{"compound": "W diffusion along the coincidence interface of Rh(111) with Al-terminated α-Al2O3(0001)", "system": "matched at 3:1 surface cells, rotated by 30°, Al2O3 strained by -2.2% and -2.2%", "method": "RPBE", "remark": "the same calculation in r2SCAN missed its lab check; an idealized interface; the cell's two interfaces act on each other across the thin layer", "energy of substitutional W relative to the lowest-energy W configuration there [eV]": 0.00, "energy of the W_Rh–v_Rh pair above the most favourable W configuration there [eV]": 0.77}
{"compound": "boundary diffusion of W in hcp Ru along the (112̄3)[11̄00] symmetric tilt boundary", "method": "RPBE", "remark": "the same calculation in r2SCAN missed its lab check", "energy of substitutional W relative to the lowest-energy W configuration there [eV]": 0.00, "energy of the W_Ru–v_Ru pair above the most favourable W configuration there [eV]": 1.56, "interstitial or interstitialcy W defect energy, with the most stable W state there as zero [eV]": 1.63}
{"compound": "W solute diffusion in the bcc Mo lattice", "method": "DFT-r2SCAN", "remark": "this method missed its lab check", "energy of substitutional W relative to the lowest-energy W configuration there [eV]": 0.00, "energy of the W_Mo–v_Mo pair above the most favourable W configuration there [eV]": 3.06}